Simulation summary

Task: estimate the r2SCAN meta-GGA result for Ba29MoO32 [#65].
Answer: net magnetic moment μ 0.00 μB/atom

Q: What does r2SCAN meta-GGA give for ThGeO [#129]?
A: The net magnetic moment μ is 0.00 μB/atom.

Q: What does r2SCAN meta-GGA give for Mg2Ti3Pd17Au6 [#166]?
A: The net magnetic moment μ is 0.00 μB/atom.

Task: estimate the PBE0 result for Li2WO4 [#148].
Answer: net magnetic moment μ 0.00 μB/atom

Q: What does r2SCAN+rVV10 give for RhGeRuTe3 [#4]?
A: The net magnetic moment μ is 0.00 μB/atom.

Task: estimate the r2SCAN meta-GGA result for CsCa3SiAs [#113].
Answer: net magnetic moment μ 0.00 μB/atom

Q: What does r2SCAN meta-GGA give for ZrTa2C2 [#166]?
A: The net magnetic moment μ is 0.00 μB/atom.

Task: estimate the r2SCAN meta-GGA result for DyBO3 [R-3c] (remark: 4f moments left out).
Answer: net magnetic moment μ 0.00 μB/atom

Q: What does r2SCAN+rVV10 give for CsNaLiBi [P-3m1]?
A: The net magnetic moment μ is 0.00 μB/atom.

Task: estimate the r2SCAN meta-GGA result for TiNiGe [Pnma].
Answer: net magnetic moment μ 0.00 μB/atom

Task: estimate the r2SCAN meta-GGA result for B2TeO6 [#148].
Answer: net magnetic moment μ 0.00 μB/atom

Q: What does r2SCAN meta-GGA give for TiBe3 [#194]?
A: The net magnetic moment μ is 0.00 μB/atom.